Computed values

Task: estimate the r²SCAN result for an O atom (bonded to 3 In and 1 Zn; to 5 In without the defect; 2.31 Å from the defect) at an O vacancy (charge +2; the missing O was bonded to 3 In and 1 Zn; nearest metals Zn at 1.3 Å, In at 2.3 Å, In at 2.4 Å, In at 2.9 Å and Zn at 3.2 Å) in amorphous In-Zn oxide (In:Zn = 5:1) (remark: such values missed their lab check; a learned potential made the glass; includes a lasting rearrangement of the glass).
Answer: ¹⁷O quadrupole coupling constant (C_Q) 3.55 MHz and EFG asymmetry parameter η 0.40

Task: estimate the HSE06 on r2SCAN geometries result for an O atom (neighbours Ga at 1.86 Å (which has 5 O), Zn at 1.96 Å (4 O), Zn at 2.00 Å (3 O); 3.05 Å from the defect) at interstitial H (charge -1; as H on metal; nearest metals Zn at 1.7 Å, Zn at 1.8 Å, Zn at 2.7 Å, Zn at 3.0 Å and Zn at 3.3 Å) in non-crystalline Ga-Zn oxide of metal composition Ga:Zn = 1:2 (remark: such values missed their lab check; a learned potential made the glass; usually not the lowest form at this charge; includes a lasting rearrangement of the glass).
Answer: ¹⁷O quadrupole coupling constant (C_Q) -4.34 MHz and EFG asymmetry parameter η 0.86

Task: estimate the r²SCAN result for an O atom (bonded to 3 Ga; 3.65 Å from the defect) at interstitial H (charge -1; as a hydroxyl; nearest metals Ga at 2.5 Å, Ga at 2.5 Å, Ga at 2.7 Å, Ga at 3.2 Å and Ga at 3.2 Å) in a-Ga2O3 (remark: such values missed their lab check; a learned potential made the glass; metals trap two of the electrons).
Answer: ¹⁷O quadrupole coupling constant (C_Q) 5.23 MHz and EFG asymmetry parameter η 0.09

Task: estimate the r²SCAN result for an O atom (bonded to 1 In and 2 Ga; to 1 In, 1 Ga and 1 Zn without the defect; 2.75 Å from the defect) at an O vacancy with one H 2.5 Å away (charge -1; as H on metal; the missing O was bonded to 1 In and 2 Zn; the metals nearest to the vacant site are Zn at 1.2 Å, In at 1.9 Å, Zn at 2.8 Å, Ga at 3.1 Å and Ga at 3.4 Å) in low-density a-InGaZnO4 (ρ = 5.24 g/cm³) (remark: such values missed their lab check; a learned potential made the glass; metals trap two of the electrons, and in HSE06 such forms are almost never as stable as charge +1).
Answer: ¹⁷O quadrupole coupling constant (C_Q) 3.89 MHz and EFG asymmetry parameter η 0.72

Q: What does r²SCAN give for an O atom (bonded to 1 In and 2 Ga; 3.23 Å from the defect) at interstitial H (charge -1; as a hydroxyl; nearest metals In at 2.6 Å, In at 2.6 Å, In at 2.6 Å, Ga at 2.8 Å and In at 2.9 Å) in non-crystalline In-Ga oxide of metal composition In:Ga = 2:1 (remark: such values missed their lab check; a learned potential made the glass; it may ionize in a larger cell; metals trap two of the electrons, and in HSE06 such forms are almost never as stable as charge +1)?
A: The ¹⁷O quadrupole coupling constant (C_Q) is 4.91 MHz and the EFG asymmetry parameter η is 0.40.

Task: estimate the LAK on r2SCAN geometries result for an O atom (bonded to 2 In and 2 Zn; 2.65 Å from the defect) at an O vacancy (charge +2; the missing O was bonded to 3 In and 1 Zn; nearest metals In at 2.3 Å, In at 2.3 Å, Zn at 2.5 Å, In at 2.5 Å and Ga at 3.4 Å) in a-InGaZnO (In:Ga:Zn = 3:2:1) (remark: such values missed their lab check; a learned potential made the glass; includes a lasting rearrangement of the glass).
Answer: ¹⁷O quadrupole coupling constant (C_Q) -1.99 MHz

Q: What does r²SCAN give for an O atom (bonded to 4 In; 3.02 Å from the defect) at interstitial H (charge -1; as H on metal; nearest metals In at 1.9 Å, In at 2.8 Å, In at 2.8 Å, In at 3.1 Å and In at 3.5 Å) in a-In2O3 (remark: such values missed their lab check; a learned potential made the glass; usually not the lowest form at this charge; the sign means little, as η is near 1)?
A: The ¹⁷O quadrupole coupling constant (C_Q) is 2.04 MHz and the EFG asymmetry parameter η is 0.96.

Q: What does r2SCAN with semicore states give for an O atom (bonded to 2 In and 2 Zn at 1.94 to 2.30 Å) in amorphous In-Zn oxide (In:Zn = 1:1) (defect-free, quenched sample 6) (remark: such values missed their lab check; a learned potential made the glass)?
A: The ¹⁷O quadrupole coupling constant (C_Q) is 1.58 MHz.